Simulation summary

PBEsol, of the electrons alone gives Cs2LiAlCl6 (space group Fm-3m) a refractive index of 1.770 and a birefringence of 0.000.
r²SCAN, of the electrons alone, at long wavelengths gives BiP3O9 (space group P2_1/c) a refractive index of 1.736 and a birefringence of 0.034.
r²SCAN, of the electrons alone, at long wavelengths predicts that Mo3O9·H2O (space group P1) has a refractive index of 2.233 and a birefringence of 0.351.
r²SCAN, of the electrons alone, at long wavelengths gives KCN (space group Imm2) a refractive index of 1.421 and a birefringence of 0.102. Measurements on KCN (Fm-3m) find a refractive index of 1.41 (single crystal, at 589 nm, 298 K).